First-principles data

In2Ga3P4Sb (P1), neutral In vacancy (site 1 of 2), 30-atom cell; LDA (remark: doubtful); total spin magnetic moment of the cell: 0.998 μ_B